Computed values

Within PET-OMat-S (machine-learned potential), a hexagonal Al₃ZnMg₃Ge₂(10-10) slab [#189] (17.5 Å thick) is found to have a surface formation energy of 0.7 J m-2. a hexagonal GaCoY(10-10) slab [#189] (17.9 Å thick) was studied in SevenNet-0 (machine-learned potential), where its surface formation energy equals 1.2 J m-2. Within HSE, a monoclinic Ga₃Fe₇(110) slab [#12] (10.5 Å thick) (remark: doubtful: it includes the strain energy of another functional's geometry) is found to have a surface formation energy of 1.8 J m-2. an orthorhombic ordered Sc₀.₄In₀.₄Ga₀.₂N(010) slab [#71] (6.8 Å thick) was studied in GGA-PBEsol, where its surface formation energy equals 1.0 J m-2. a hexagonal Cu₂Co(11-20) slab [#187] (6.2 Å thick) was studied in r²SCAN, where its surface formation energy equals 2.0 J m-2. Within BEEF-vdW, the (10-10) surface of CdSnCl6 [R-3] (9.0 Å film) (remark: doubtful: it includes the strain energy of another functional's geometry) is found to have a surface formation energy of 0.2 J m-2. a tetragonal NiBa₂O₄(001) slab [#139] (6.4 Å thick) was studied in GGA-PBEsol, where its surface formation energy equals 0.3 J m-2. Within MS0, an orthorhombic ordered Hg₀.₂Zn₀.₈S₀.₆Se₀.₄(100) slab [#44] (7.9 Å thick) (remark: doubtful: it includes the strain energy of another functional's geometry) is found to have a surface formation energy of 0.4 J m-2. a tetragonal La₄Ba(101) slab [#139] (7.3 Å thick) was studied in PET-OMat-S (machine-learned potential), where its surface formation energy equals 0.6 J m-2. Within HSE, a rhombohedral CrTi₃N₄(11-20) slab [#166] (7.4 Å thick) (remark: doubtful: it includes the strain energy of another functional's geometry) is found to have a surface formation energy of 3.0 J m-2. Within DFT-LDA, a tetragonal CuAg₉(110) slab [#123] (8.1 Å thick) (remark: doubtful: it includes the strain energy of another functional's geometry) is found to have a surface formation energy of 1.3 J m-2. a tetragonal CaKAs(100) slab [#129] (10.1 Å thick) was studied in PET-OMAD-S (machine-learned potential), where its surface formation energy equals 0.5 J m-2. Within HSE, a monoclinic Hf₂Se₃(010) slab [#15] (16.7 Å thick) (remark: doubtful: it includes the strain energy of another functional's geometry) is found to have a surface formation energy of 0.6 J m-2. Within PET-OMat-S (machine-learned potential), a cubic MoV(311) slab [#227] (11.0 Å thick) is found to have a surface formation energy of 3.0 J m-2. Within r²SCAN, an alpha-VSr₂O₄(001) slab (6.3 Å thick) is found to have a surface formation energy of 0.7 J m-2. Within r²SCAN, a tetragonal MgRb₂Cl₂I₂(100) slab [#139] (12.7 Å thick) is found to have a surface formation energy of 0.2 J m-2.